Simulation summary

Q: What does HSE06-D3(BJ)//r2SCAN+rVV10 with a ωB97M-V cluster correction give for the etch step (*Si)3Si• + NF3(g) → (*Si)3SiF + NF2(g) (the dangling bond taking F from NF3) on Si(111), with one F on each top Si atom (1.15 nm² cell) (remark: not checked against measurements)?
A: The adsorption energy before reaction (negative if bound) is -0.13 eV, the reaction energy from the separated reactants to the separated products is -3.22 eV, the final-state energy before desorption, relative to the separated reactants is -3.31 eV and the desorption energy (E_des) of the gas-phase product is 0.09 eV.

Q: What does rev-vdW-DF2//r2SCAN+rVV10 give for the etch step (*O)SiF3 + COF2(g) → *OCOF + SiF4(g) (COF2 breaking the last Si-O back bond; once the site has reacted with 1 HF) on hydroxylated α-quartz SiO2(0001) (9.7 geminal silanols/nm²) (supercell cross-section 1.44 nm²) (remark: not checked against measurements)?
A: The reactant adsorption energy (negative if bound) is -0.21 eV, the reaction energy from separated reactants to separated products is -0.37 eV and the adsorbed product complex energy with respect to the isolated reactants is -0.06 eV.